Calculated properties

| crystal | space group | case | theory | remark | result |
|---|---|---|---|---|---|
| tetragonal MgCu2Ga | P4/mmm | +3.6% shear strain between [100] and [001] | DFT (r2SCAN) | without LO-TO splitting | highest optical phonon frequency at Γ 313 cm⁻¹ |
| monoclinic BaAu2SnO2Se2 | C2 | - | optB88-vdW | - | conduction-band effective mass 0.47 m_e |